r2SCAN meta-GGA run on W [Im-3m], under a constant hydrostatic pressure of 8 GPa, in tension along [111], other stresses relaxed, stress and strain counted from the hydrostatic state finished: length of the most stretched W–W bond at 0% tensile strain = 2.721 Å, length of the most stretched W–W bond at 1% tensile strain = 2.748 Å, length of the most stretched W–W bond at 2.5% tensile strain = 2.789 Å, length of the most stretched W–W bond at 5% tensile strain = 2.857 Å, length of the most stretched W–W bond at 7.5% tensile strain = 2.925 Å, length of the most stretched W–W bond at 10% tensile strain = 2.993 Å